Relaxed structures from a DFT study of an O vacancy near the interface of SiO2 on Si0.75Ge0.25(001) strained to Si

They can include metastable forms and reference structures, such as a clean host or a free molecule. Learned potentials proposed many of the starting structures, and made any amorphous part.

A reaction's end (Ge20H9NO68Si113), relaxed in HSE06:
211
Lattice="10.8886 0 0 0 10.8886 0 0.5327 0.1803 30.2467" pbc="T T T"
O 2.802 8.171 0.142
O 8.284 2.69 0.271
Si 4.396 4.097 0.601
Si 1.637 7.08 0.575
Si 3.932 9.289 0.604
Si 1.274 1.259 0.695
Si 7.221 1.526 0.755
Si 7.451 7.36 0.792
Si 9.137 9.094 0.764
Si 9.382 3.773 0.856
Si 2.808 5.399 1.825
Si 5.567 8.187 1.946
Si 2.816 0.011 1.952
Si 5.656 2.744 2.036
Si 8.29 5.506 2.014
Si 0.09 8.179 1.967
Si 8.275 10.833 2.105
Si 10.921 2.596 2.151
Si 4.197 1.381 3.316
Si 1.495 4.052 3.301
Si 4.19 6.756 3.254
Si 1.467 9.53 3.338
Si 6.966 4.119 3.408
Si 9.695 6.79 3.387
Si 6.841 9.53 3.413
Si 9.605 1.27 3.511
Si 2.866 2.744 4.703
Ge 5.513 5.429 4.75
Si 2.867 8.155 4.654
Si 8.293 8.174 4.715
Si 8.304 2.741 4.78
Ge 0.143 5.391 4.759
Ge 0.119 10.807 4.831
Ge 5.499 10.898 4.789
Ge 1.537 6.816 6.135
Ge 6.94 6.819 6.148
Si 4.152 9.482 6.144
Ge 1.515 1.379 6.151
Ge 6.929 1.393 6.18
Si 9.66 4.043 6.18
Si 4.179 4.058 6.162
Si 9.609 9.465 6.192
Si 8.307 5.414 7.526
Si 11.006 8.142 7.534
Si 5.545 8.18 7.533
Si 2.846 10.858 7.535
Si 5.549 2.746 7.554
Si 11.014 2.712 7.562
Si 2.87 5.431 7.551
Si 8.296 10.872 7.552
Si 4.189 1.367 8.875
Si 9.641 1.357 8.925
Si 1.516 4.053 8.901
Si 6.956 4.069 8.907
Si 4.209 6.816 8.919
Si 9.656 6.779 8.885
Si 1.482 9.499 8.895
Si 6.922 9.52 8.901
Si 8.305 8.151 10.226
Si 2.893 2.728 10.276
Si 8.308 2.735 10.305
Ge 5.583 5.428 10.303
Ge 11.013 5.396 10.28
Si 2.859 8.191 10.286
Ge 11.003 10.848 10.306
Ge 5.533 10.899 10.278
Ge 1.55 1.358 11.69
Ge 6.9 1.403 11.721
Si 4.23 4.052 11.707
Si 9.668 4.056 11.716
Ge 1.528 6.78 11.692
Ge 6.989 6.825 11.711
Si 9.606 9.457 11.658
Si 4.176 9.557 11.697
Si 10.953 8.099 13.027
Si 5.57 8.233 13.016
Si 8.235 10.805 13.002
Si 11.061 2.715 13.055
Si 2.937 5.423 13.086
Si 8.352 5.426 13.11
Si 5.546 2.77 13.184
Si 2.877 10.896 13.154
Si 9.63 1.277 14.244
Si 1.445 9.421 14.338
Si 1.582 4.047 14.423
Si 4.294 6.878 14.397
Si 6.992 4.131 14.513
Si 9.661 6.796 14.516
Si 6.89 9.518 14.46
Si 4.199 1.405 14.593
Si 10.917 10.752 15.59
Si 8.399 2.641 15.684
Si 2.831 8.146 15.727
Ge 11.116 5.404 15.822
Si 8.286 8.21 15.833
Ge 5.809 5.744 15.876
Si 3.047 2.97 15.975
Ge 5.592 10.903 15.954
O 1.082 0.895 16.306
Si 10.086 3.615 16.976
Si 4.243 4.602 17.114
Si 1.837 6.561 17.143
Si 9.437 9.763 17.099
Si 7.333 1.18 17.162
Si 3.982 9.571 17.156
Si 0.82 2.004 17.455
O 2.325 2.622 17.463
Ge 6.988 7.174 17.571
O 3.056 5.602 17.673
O 8.399 10.918 17.656
H 3.043 10.494 17.849
H 9.619 4.008 18.317
O 5.088 4.016 18.38
O 10.023 8.97 18.41
O 6.889 2.081 18.45
O 1.118 7.206 18.453
Si 5.39 8.55 18.686
O 11.216 1.196 18.771
Si 6.392 3.455 19.142
Si 10.676 7.714 19.201
O 7.607 4.533 19.261
O 9.629 6.473 19.329
Si 8.054 6.08 19.539
O 5.965 9.888 19.467
O 4.934 7.536 19.909
Si 10.976 1.32 20.359
O 5.928 3.139 20.637
O 11.132 8.251 20.657
O 9.395 1.309 20.772
O 0.743 2.722 20.78
Si 5.677 10.487 20.945
O 4.671 0.851 20.973
O 0.746 10.888 21.046
O 7.82 6.358 21.15
O 3.334 3.043 21.19
Si 4.766 2.39 21.457
Si 4.694 7.755 21.505
O 7.079 11.005 21.525
O 1.67 5.043 21.562
Si 10.965 9.53 21.627
Si 1.862 3.418 21.724
Si 8.626 0.341 21.832
O 3.164 7.33 21.8
O 4.986 9.317 21.827
O 9.373 9.796 21.807
Si 2.389 6.117 22.537
O 5.69 6.908 22.457
H 9.583 3.667 22.652
Si 7.15 6.221 22.651
O 5.245 2.537 22.993
O 6.961 4.637 23.018
O 0.729 9.206 23.062
O 1.678 2.891 23.229
H 10.403 4.976 23.175
O 8.736 0.997 23.295
O 3.499 5.272 23.339
N 10.086 4.051 23.441
H 0.792 3.148 23.575
O 1.314 6.71 23.582
Si 6.167 3.513 23.89
O 9.842 7.6 24.149
Si 0.513 8.004 24.12
H 9.413 4.178 24.184
Si 8.065 1.211 24.742
O 7.202 2.579 24.707
Si 8.397 7.101 24.668
Si 3.868 5.122 24.892
O 5.244 4.288 24.956
O 7.14 10.812 25.117
O 4.085 6.605 25.485
O 2.663 4.362 25.623
O 8.65 5.797 25.648
O 7.799 8.312 25.611
O 1.018 8.454 25.574
O 9.291 1.416 25.771
H 2.586 10.429 25.835
O 5.343 8.88 25.999
Si 6.825 9.539 26.081
O 0.725 2.691 26.4
Si 4.462 7.667 26.635
Si 1.946 9.336 26.577
Si 2.007 3.572 26.848
Si 10.121 2.247 26.876
Si 8.929 5.216 27.146
O 9.298 3.628 27.157
O 3.098 8.347 27.191
O 3.135 2.618 27.507
O 5.326 4.127 27.646
O 6.945 10.15 27.596
O 1.007 9.968 27.734
O 10.178 6.027 27.818
O 5.296 6.827 27.759
O 1.585 4.694 27.923
O 5.369 1.417 27.966
O 7.572 5.449 27.989
O 10.303 1.214 28.119
Si 4.572 2.804 28.217
Si 5.992 5.459 28.303
Si 6.166 0.192 28.685
Si 0.517 5.537 28.774
Si 10.98 10.779 28.789
O 9.89 9.76 29.434
O 1.328 6.738 29.499
O 5.125 10.143 29.507
H 7.72 7.283 29.605
O 7.218 0.894 29.687
O 4.401 3.118 29.801
O 10.766 4.54 29.855
O 5.763 5.356 29.911
H 2.362 2.39 29.977
O 0.965 0.341 30.066

A reaction's end (Ge20H9NO68Si113), relaxed in HSE06:
211
Lattice="10.8886 0 0 0 10.8886 0 0.5327 0.1803 30.2467" pbc="T T T"
O 2.829 8.225 0.227
O 8.338 2.762 0.325
Si 1.299 1.288 0.749
Si 4.405 4.16 0.733
Si 1.678 7.134 0.676
Si 3.931 9.356 0.711
Si 7.478 7.415 0.792
Si 9.173 9.147 0.76
Si 7.25 1.645 0.861
Si 9.474 3.804 0.911
Si 2.817 5.45 1.923
Si 2.815 0.056 2.044
Si 8.335 5.559 2.004
Si 0.098 8.236 2.013
Si 5.597 8.224 1.972
Si 5.678 2.814 2.143
Si 8.299 10.877 2.117
Si 0.056 2.598 2.227
Si 4.217 6.807 3.302
Si 4.213 1.421 3.375
Si 1.505 4.074 3.353
Si 7.013 4.195 3.446
Si 9.706 6.832 3.409
Si 1.465 9.57 3.399
Si 6.865 9.569 3.426
Si 9.61 1.285 3.56
Si 2.873 2.772 4.745
Si 2.871 8.185 4.686
Si 8.296 8.203 4.728
Si 8.309 2.77 4.804
Ge 0.136 5.415 4.777
Ge 5.533 5.472 4.782
Ge 5.51 10.914 4.81
Ge 0.112 10.828 4.883
Ge 1.533 6.832 6.143
Ge 1.515 1.404 6.172
Ge 6.926 1.414 6.189
Si 4.189 4.087 6.175
Si 9.66 4.066 6.196
Ge 6.945 6.86 6.166
Si 4.154 9.507 6.16
Si 9.598 9.477 6.214
Si 2.858 5.442 7.55
Si 8.293 5.431 7.523
Si 10.99 8.144 7.534
Si 5.535 8.197 7.541
Si 2.837 10.872 7.538
Si 11.005 2.726 7.568
Si 5.535 2.753 7.553
Si 8.279 10.883 7.554
Si 4.173 1.377 8.871
Si 9.626 1.363 8.909
Si 1.504 4.061 8.895
Si 6.939 4.076 8.884
Si 4.194 6.824 8.903
Si 9.635 6.785 8.879
Si 1.465 9.505 8.872
Si 6.905 9.531 8.9
Si 8.277 8.149 10.215
Si 2.828 8.186 10.25
Si 2.863 2.722 10.265
Si 8.28 2.733 10.267
Ge 5.554 5.416 10.268
Ge 10.978 5.388 10.255
Ge 10.977 10.841 10.274
Ge 5.507 10.899 10.262
Ge 1.49 6.776 11.638
Si 9.584 9.458 11.629
Ge 1.509 1.344 11.66
Ge 6.881 1.405 11.679
Si 4.205 4.046 11.673
Si 9.63 4.037 11.676
Ge 6.95 6.802 11.671
Si 4.135 9.548 11.65
Si 5.507 8.196 12.947
Si 10.999 2.683 13.013
Si 2.876 5.405 13.017
Si 10.923 8.081 12.977
Si 8.214 10.814 12.956
Si 5.515 2.749 13.133
Si 8.302 5.39 13.059
Si 2.829 10.867 13.105
Si 9.584 1.27 14.249
Si 1.524 4.018 14.339
Si 4.196 6.864 14.321
Si 1.4 9.399 14.298
Si 6.843 9.495 14.335
Si 9.623 6.759 14.431
Si 4.158 1.372 14.513
Si 6.948 4.095 14.469
Si 10.868 10.705 15.562
Si 8.334 2.62 15.698
Ge 11.064 5.366 15.738
Ge 5.689 5.698 15.745
Si 2.769 8.125 15.703
Si 8.227 8.183 15.681
Ge 5.54 10.835 15.831
Si 2.988 2.932 15.863
O 1.05 0.766 16.354
Si 10.085 3.568 16.92
Si 4.148 4.554 17.009
Si 9.364 9.679 17.01
Si 7.245 1.062 17.073
Si 1.758 6.514 17.082
Si 3.957 9.553 17.101
Ge 6.864 7.147 17.314
Si 0.806 1.964 17.411
O 2.307 2.58 17.365
O 2.978 5.552 17.599
O 8.336 10.833 17.574
H 3.043 10.501 17.792
O 4.941 3.873 18.251
H 9.799 3.982 18.306
O 9.925 8.864 18.316
O 6.644 1.827 18.375
O 1 7.089 18.404
Si 5.366 8.523 18.623
O 7.56 4.258 18.669
O 11.214 1.295 18.796
Si 6.275 3.293 18.94
Si 7.893 5.836 18.994
Si 10.526 7.583 19.103
O 9.447 6.355 19.161
O 6.009 9.819 19.421
O 4.821 7.541 19.818
Si 10.962 1.273 20.382
O 7.155 5.979 20.411
O 5.903 3.125 20.496
O 10.937 8.089 20.591
O 9.379 1.258 20.771
O 4.664 0.818 20.856
Si 5.681 10.454 20.882
O 0.684 10.745 20.909
O 0.746 2.604 20.973
O 3.324 3.037 21.151
Si 4.762 2.358 21.351
Si 4.732 7.712 21.438
O 7.048 0.133 21.508
Si 10.877 9.416 21.524
O 1.685 5.003 21.711
O 9.296 9.712 21.732
Si 8.605 0.283 21.818
Si 1.885 3.378 21.808
O 3.217 7.283 21.824
O 5.001 9.28 21.769
Si 7.123 5.901 22.026
H 9.271 6.894 21.962
O 5.826 6.866 22.291
N 8.674 6.322 22.531
Si 2.43 6.122 22.621
O 6.869 4.496 22.793
O 5.211 2.461 22.904
O 0.689 9.137 22.937
H 9.198 5.668 23.087
O 8.792 0.857 23.306
O 1.716 2.822 23.311
O 3.57 5.311 23.425
O 1.385 6.76 23.676
Si 6.173 3.426 23.778
H 2.122 3.271 24.056
Si 0.711 8.138 24.199
H 7.57 7.537 24.389
O 7.222 2.506 24.584
Si 8.151 1.197 24.739
O 10.114 7.845 24.712
O 5.344 4.221 24.917
Si 4.019 5.13 24.953
Si 8.677 7.473 25.33
O 7.316 10.8 25.28
O 1.547 8.798 25.393
O 2.783 4.304 25.608
O 4.263 6.566 25.633
O 9.374 1.553 25.726
O 8.78 5.955 25.934
O 5.694 8.793 26.068
H 2.94 10.742 26.187
O 0.778 2.781 26.394
Si 7.05 9.64 26.386
O 8.296 8.601 26.456
Si 2.253 9.531 26.647
Si 4.683 7.696 26.714
Si 10.194 2.297 26.887
Si 2.029 3.67 26.882
O 3.359 8.473 27.229
O 9.398 3.661 27.288
Si 8.982 5.23 27.364
O 3.073 2.728 27.664
O 5.244 4.251 27.74
O 1.583 4.887 27.829
O 1.14 9.96 27.753
O 6.909 10.354 27.817
O 5.438 6.903 27.915
O 10.403 1.202 28.07
O 5.304 1.548 28.056
O 10.143 6.075 28.133
O 7.595 5.336 28.169
Si 4.521 2.924 28.336
Si 6.025 5.494 28.449
Si 6.086 0.371 28.846
Si 11.084 10.788 28.778
Si 0.592 5.574 28.892
O 9.98 9.79 29.434
O 1.413 6.768 29.593
H 7.724 7.354 29.609
O 5.05 10.308 29.639
O 7.137 1.089 29.817
O 4.389 3.207 29.923
O 11.001 4.465 29.955
O 1.042 0.382 30.061
H 2.392 2.456 30.08
O 5.786 5.406 30.052
